When Ga2PAs [R-3m] is calculated with r²SCAN, the shear modulus (Hill average) is 50.56 GPa, the Young's modulus (Hill average) is 123.5 GPa, the elastic constant C11 is 144.8 GPa, the elastic constant C12 is 41.31 GPa and the elastic constant C13 is 28.06 GPa.
We ran PET-OMat-S (machine-learned potential) on tetragonal V₄NO [I4₁md] and found that its shear modulus (Hill average) is 106.6 GPa, its Young's modulus (Hill average) is 245.7 GPa, its elastic constant C11 is 265.7 GPa, its elastic constant C12 is 86.75 GPa, its elastic constant C13 is 5.33 GPa and its elastic constant C33 is 333.9 GPa.